First-principles data

stannite-type Cu₂HgSnSe₄, Mn_{Cu}, 1-in-8 replacement | r²SCAN+rVV10 | substitution energy -0.55 eV